{"formula": "Sc-Pt-In compound Sc4PtIn3", "sg": "P4/mmm, no. 123", "case": "(110)-oriented surface, 6.8-Å-thick slab", "xc": "BEEF-vdW", "remark": "doubtful", "density of states within about 0.2 eV of the Fermi level [states/eV per atom]": 0.913}
{"formula": "Pd-Ni compound PdNi5", "sg": "P-3m1, no. 164", "xc": "DFT-PBEsol", "density of states within about 0.2 eV of the Fermi level [states/eV per atom]": 1.656, "spin polarisation near the Fermi level [%]": -77.81, "largest spin moment on one atom [μB]": 0.706}
{"formula": "Rh-Co-Al compound Rh2CoAl", "sg": "P3m1, no. 156", "xc": "DFT-r2SCAN", "density of states within about 0.2 eV of the Fermi level [states/eV per atom]": 0.801, "mean Fermi velocity [10⁵ m/s]": 3.341, "spin polarisation near the Fermi level [%]": 7.37, "largest spin moment on one atom [μB]": 1.515}
{"formula": "cobalt zinc germanide Co3Zn2Ge2", "case": "(0001)-oriented slab, thickness t ≈ 13 Å (ordered-cell indices), Hg substitution at the outermost Zn sites", "xc": "vdW-DF2", "density of states within about 0.2 eV of the Fermi level [states/eV per atom]": 0.671}